Simulation summary

tetragonal Sr₂ZrTiO₆ in P4/mmm (at 4 GPa) was studied in rigid-ion Morse (force field), where its volume equals 13.0 Å³ per atom.